Formula & Case & Theory & Remark & Result \\
\hline
dried amorphous SiO2, with strained, exposed Si and 1.4 free OH per nm² & reaction Ru(EtCp)2 → RuC14H17* + H* (Ru(EtCp)2 = bis(ethylcyclopentadienyl)ruthenium) at a full inhibitor layer of aniline (bound by aniline → C6H6N* + H*; 1.4 per nm²), less one molecule per cell,, 1.45 nm² cell & rev-vdW-DF2//r²SCAN+rVV10 & not checked against measurements; an unconfirmed saddle; crowded by its periodic images; one patch of a glass that a learned potential made; the slab has a lower form & barrier height measured from the adsorbed state 0.62 eV \\
Si$_{0.5}$Ge$_{0.5}$(100) surface with each dimer's Si bearing OH and its Ge bearing H, on alternate sides of the dimer row & reaction Ru(EtCp)2 → Ru(EtCp)* + EtCp* (with further changes of bonds, opening one of the surface's Si-Ge bonds; Ru(EtCp)2 = bis(ethylcyclopentadienyl)ruthenium), surface cell area 1.22 nm² & rev-vdW-DF2//r²SCAN+rVV10 & r2SCAN+rVV10 missed its lab check on barriers; a higher saddle may lie on the way; one random arrangement of the alloy & barrier height measured from the adsorbed state 3.23 eV; transition-state energy relative to the separated reactants 2.33 eV \\
clean TiN (100) facet & reaction Ru(tmm)(CO)3 → Ru(tmm)(CO)2* + CO* (Ru(tmm)(CO)3 = tricarbonyl(trimethylenemethane)ruthenium) at a full inhibitor layer of pentanenitrile (bound by BuCN → C5H8N* + ½ H2; 2.8 per nm²), surface cell area 1.78 nm² & r²SCAN+rVV10 & not checked against measurements; from a constrained structure, not a true saddle; its electronic state is in doubt & barrier height measured from the adsorbed state 1.36 eV \\
bare NiAl(110) & reaction Hf(MeCp)2Me(OMe) → Hf(MeCp)2Me* + OMe* (Hf(MeCp)2Me(OMe) = methoxo(methyl)bis(methylcyclopentadienyl)hafnium), 0.92 nm² cell & rev-vdW-DF2//r²SCAN+rVV10 & r2SCAN+rVV10 missed its lab check on barriers; a lower path may exist; crowded by its periodic images & barrier height measured from the adsorbed state 1.29 eV; transition-state energy relative to the separated reactants 0.24 eV \\